Computed values

When Ce3Pu2TaN6 [C2/m] is calculated with r2SCAN, the NN Ta–N separation is 2.19 Å, the NN Pu–N separation is 2.43 Å and the NN Ce–N separation is 2.45 Å. When orthorhombic BiMnO4 [#65] is calculated with r2SCAN+U, the NN Mn–O separation is 1.91 Å and the NN Bi–O separation is 2.11 Å. We ran r2SCAN+rVV10 on triclinic C18H20N8O2Pd [#2] and found that its NN O–H separation is 0.97 Å, its NN N–H separation is 1.03 Å, its NN C–H separation is 1.08 Å, its NN C–N separation is 1.16 Å, its nearest-neighbour C–C distance is 1.38 Å and its NN Pd–C separation is 1.98 Å. We ran r2SCAN on orthorhombic Y6Fe2Cu [#71] and found that its nearest-neighbour Fe–Fe distance is 2.17 Å, its NN Y–Fe separation is 2.82 Å and its NN Y–Cu separation is 3.03 Å. When orthorhombic La2Ni2ZnGa3 [#65] is calculated with r2SCAN, the NN Ni–Ga separation is 2.42 Å, the NN Ni–Zn separation is 2.46 Å and the NN La–Ga separation is 3.23 Å. We ran r2SCAN on Ca3Si4P6 [P21/m] and found that its NN Si–P separation is 2.22 Å and its NN Ca–P separation is 2.85 Å. We ran r2SCAN on monoclinic Cs5Rb2Au5 [#12] and found that its NN Rb–Au separation is 3.42 Å and its NN Cs–Au separation is 3.55 Å. When RhPd6Cu [P4/mmm] is calculated with r2SCAN, the NN Pd–Cu separation is 2.72 Å, the nearest-neighbour Pd–Pd distance is 2.72 Å and the NN Rh–Pd separation is 2.74 Å.